DFT-LDA gives germanium-site aluminum in monoclinic InZnGeN₃ (P2₁, #4) (1 in 6) (remark: doubtful: it includes the strain energy of another functional's geometry) a substitutional energy of -0.57 eV.
HSE06 hybrid DFT gives hexagonal MnTaGe (P6̄2m, #189) a DOS within ~0.4 eV of E_F of 0.351 states/eV per atom, a spin polarization P close to the Fermi level of 26.11 % and a largest on-site spin moment of 3.529 μ_B.
PBEsol+DMFT predicts that tetragonal CoFeMn₂ (I4/mmm, #139) has a largest paramagnetic-state d-shell local moment at long times of 0.831 μ_B, a largest equal-time local magnetic moment of any d shell of 2.204 μ_B and a mass enhancement m*/m of 1.929.
EAM (force field) predicts that the (010) facet of orthorhombic PdTa₄ (Fmmm, #69) (9.0 Å film) has a specific surface energy of 1.84 J m-2.
r2SCAN meta-GGA predicts that the (10-10) surface of Sc4RhCu2Ga (R-3m) (4.0 Å film) has a DOS within ~0.2 eV of E_F of 0.966 states/eV per atom.
r2SCAN meta-GGA gives a neutral vacancy on the platinum sublattice (site 4 of 4) in tetragonal SnPt₉Mn₂ (P4/mmm, #123) (24-atom cell, from the pure elements) an energy of formation of 0.99 eV.
r²SCAN+rVV10 predicts that monoclinic Au₆RhZr₂ (C2/m, #12) has a DOS within ~0.2 eV of E_F of 0.389 states/eV per atom.
MACE-MPA-0+D3(BJ) (machine-learned potential) gives a neutral vacancy on the gallium sublattice (site 3 of 8) in trigonal Ga₈TeSe₆S (P3m1, #156) (48-atom cell, from the pure elements) an energy of formation of 1.39 eV.